Computed values

gaseous CrO(OH)Cl3 was studied in ωB97X-D3(BJ), where its dipole moment equals 1.88 D.
Ru thermal ALD on Ru(0001) with Ru(dmpd)2 as precursor and (CH3)2NNH2 as co-reactant (doses: 10 Pa for 2 s then 100 Pa for 10 s, with 5 s purges, dmpd: 2,4-dimethylpentadienyl) was studied in a mean-field microkinetic model on RPBE//rev-vdW-DF2 (worse than guessing on published processes) (remark: this model missed its lab check; the model has no sink for the precursor's carbon, so any that stays limits growth; no growth of Ru, with solid C favoured; that may be false, as this functional puts deposition too far uphill), where its net Ru growth per cycle (100 °C) equals 0.00 atoms/nm² and its net Ru growth per cycle (200 °C) equals 0.00 atoms/nm².
The reaction O-[C3H9Si]* + RuCp2 → O-Ru(C5H5)* + [C3H9Si]C5H5 (RuCp2 = bis(cyclopentadienyl)ruthenium) at a full inhibitor layer of (dimethylamino)trimethylsilane (bound by SiMe3(NMe2) + H* → SiC3H9* + C2H7N; 2.8 per nm²), less one molecule per cell, on a-SiO<sub>2</sub> slab with 4.1 surface OH per nm² (1.45 nm² cell) was studied in optB88-vdW//r²SCAN+rVV10 (remark: not checked against measurements; a higher saddle may lie on the way; an unconfirmed saddle; one patch of a glass that a learned potential made; the slab has a lower form), where its transition-state energy (relative to the separated reactants) equals 2.96 eV and its activation barrier (from the adsorbed state) equals 3.86 eV.
thermal ALD of RuAl on Al-terminated RuAl(100) from Ru(acac)3, then Al(CH3CH(CH2)CH3)3 (doses: 10 Pa for 2 s then 100 Pa for 10 s, with 5 s purges, acac: acetylacetonate) was studied in a mean-field microkinetic model on optB88-vdW//rev-vdW-DF2 (worse than guessing on published processes) (remark: this model missed its lab check; the model has no sink for the precursor's carbon, so any that stays limits growth; saturation is unsure, as dense layers rebuild the surface; the cycles deposit an excess of the co-reactant's metal, off the film's composition; the amount may depend on the film's assumed reach; the co-reactant alone keeps depositing its own metal), where its net Al growth per cycle (400 °C) equals 6.2e+06 atoms/nm² and its net Ru growth per cycle (400 °C) equals 5.7 atoms/nm².
The germanium-iron pair (Ge<sub>Si</sub>–Fe<sub>i</sub>) in diamond cubic Si (charge +1, spin 3/2, about Cs symmetry, nucleus: Si with 4 Si at 2.36 to 2.43 Å and 1 Fe at 2.68 Å, 2.68 Å from the atom with the most spin) was studied in HSE06 (remark: the isotropic part lacks core polarization), where its isotropic ²⁹Si hyperfine coupling a equals -5.71 MHz and its axial ²⁹Si hyperfine coupling b (A∥ = a + 2b) equals -1.27 MHz.
CH<sub>3</sub>CHCHCCH adsorbed on the Al/Ir-terminated IrAl(110) surface was studied in optB88-vdW//rev-vdW-DF2 (remark: the same calculation in rev-vdW-DF2 missed its lab check), where its adsorption energy (negative if bound) equals -2.61 eV and its formation energy (against CH4(g) and H2(g)) equals 4.63 eV.
Within r²SCAN+rVV10//rev-vdW-DF2, *SiCl<sub>2</sub>N(C(CH<sub>3</sub>)(NCH<sub>3</sub>))(CH<sub>3</sub>) → *Me-amd + *SiCl<sub>2</sub> on NiSi<sub>2</sub>(111) (Si-term.) (Me-amd: N,N'-dimethylacetamidinate) (remark: the same calculation in rev-vdW-DF2 missed its lab check) is found to have an activation barrier from the adsorbed reactant of 0.93 eV.
The carbon-hydrogen pair (C<sub>i</sub>–H<sub>i</sub>) in C (Fd-3m) (in its lowest form at each charge) was studied in r2SCAN, where its lowest principal value of the elastic dipole (positive if it expands the crystal) (charge -1, Fermi level at the valence band top) equals 19.0 eV, its middle principal value of the elastic dipole (positive if it expands the crystal) (charge -1, Fermi level at the valence band top) equals 21.4 eV and its highest principal value of the elastic dipole (positive if it expands the crystal) (charge -1, Fermi level at the valence band top) equals 71.8 eV.
Within transition-state theory on optB88-vdW//r²SCAN+rVV10, the reaction Mo(CO)6 → Mo(CO)5* + CO* at a full inhibitor layer of butanethiol (bound by BuSH → C4H9S* + ½ H2; 5.9 per nm²) on bare (110) face of molybdenum (1.54 nm² cell, gas at 10 Pa) (remark: not checked against measurements; a higher saddle may lie on the way; from a constrained structure, not a true saddle; other bonds change too; the inhibitors move aside, over an unknown barrier; the top may be a constrained point on the way into the layer; with estimated vibrations) is found to have a log10 of the net rate per site in s⁻¹, ignoring competing reactions (150 °C) of -25.4, a log10 of the net rate per site in s⁻¹, ignoring competing reactions (250 °C) of -21.0 and a log10 of the net rate per site in s⁻¹, ignoring competing reactions (350 °C) of -17.9.
The reaction Al-N + H2O → Al-OH + H-N of one molecule with one Al-N bond in amorphous-phase Al<sub>3</sub>O<sub>3</sub>N (mean over 2 typical bonds) was studied in rev-vdW-DF2 on r²SCAN+rVV10 geometries (remark: barely checked against measurements; a learned potential made the glass; probably about 0.2 eV too low, to judge by coupled cluster on molecules; the search is unsure in glasses with a metal; many such bonds gave no path; the molecule may have easier ways to react; at some sites the attacked bond doesn't fully break; at some sites a higher saddle may lie on the way), where its transition-state energy (relative to the free gas and the empty glass) equals 1.90 eV.
Within HSE06, the aluminum-nitrogen pair (Al<sub>Ga</sub>–N<sub>O</sub>) in GaInO<sub>4</sub>Zn (P2/m) (Ga and Zn ordered in rows, charge +2, spin 1/2, on the O site with 2 Ga and 2 Zn at a mean 1.99 Å, about Cs symmetry, nucleus: In with 6 O at 2.13 to 2.23 Å, 3.02 Å from the atom with the most spin) (remark: the isotropic part lacks core polarization) is found to have an isotropic ¹¹⁵In hyperfine coupling a of -25.8 MHz and an axial ¹¹⁵In hyperfine coupling b (A∥ = a + 2b) of -0.73 MHz.
Within PBE0-D3(BJ), the gas-phase reaction GeH3(iBu) → GeH2 + isobutane (remark: the same calculation in ωB97M-V missed its lab check) is found to have an activation enthalpy at 298 K (one step) of 235.5 kJ/mol and an activation entropy at 298 K and 1 bar (one step) of 1 J/(mol K).
Within DD-RSH-CAM, an interstitial fluorine atom in wurtzite GaN (remark: a lower state may be missing; a charge may not be stable; this method missed its lab check) is found to have a transition level above valence band (+1/0) of 1.08 eV, a transition level below conduction band (+1/0) of 2.55 eV, a transition level above valence band (0/-1) of 1.10 eV and a transition level below conduction band (0/-1) of 2.54 eV.
An O atom (bonded to Mo, and to Mg of the surface; O-Mo 1.72 Å, O-surface Mg 2.13 Å) of intact adsorbed MoO2Cl2 on bare MgO(100) (coverage 0.71 per nm²) was studied in PBEsol ΔSCF on r²SCAN+rVV10 geometries (remark: its lab check passed, but had no case like this; a bond of the surface opens; less sure, as electrons probably drifted into a level that the hole pulls down), where its core-level O 1s binding energy (from the vacuum level of the adsorbate-free surface, calibrated to one measured line) equals 535.36 eV and its core-level O 1s binding-energy shift (relative to the substrate's own line) equals 1.32 eV.
Within one-shot HSE06 on r²SCAN+rVV10 orbitals and geometries, free-standing SnO<sub>2</sub>(100) (α-PbO<sub>2</sub>-type parent phase, Pbcn, No. 60, thickness of 10 cation layers) (indexed on a 4.7 × 5.7 × 5.2 Å cell, bare) (remark: not checked against measurements; a one-shot gap may be too wide; the k-mesh can miss a band edge) is found to have an electron affinity (mean of both faces) of 6.49 eV and a calculated band gap (counting any surface states) of 2.64 eV.
the reaction Ni(dmap)* + H* → Ni* + Hdmap* on Ni(111) (Hdmap: 1-dimethylamino-2-propanol, dmap: 1-dimethylamino-2-propoxide) was studied in harmonic transition-state theory on r²SCAN+rVV10//rev-vdW-DF2 (remark: the same calculation in rev-vdW-DF2 missed its lab check on barriers), where its log10 of the forward rate constant in s⁻¹ (200 °C, per site at unit coverages) equals -5.9, its log10 of the forward rate constant in s⁻¹ (300 °C, per site at unit coverages) equals -2.6, its log10 of the forward rate constant in s⁻¹ (400 °C, per site at unit coverages) equals -0.3 and its log10 of the backward rate constant in s⁻¹ (300 °C, per site at unit coverages) equals 10.1.